crystal  symmetry  system  method  surface energy [J/m²]
β-Ge3N4  P63/m  (0001) surface, 7.7 Å film  CHGNet 0.3.0+D3(BJ) (machine-learned potential)  1.67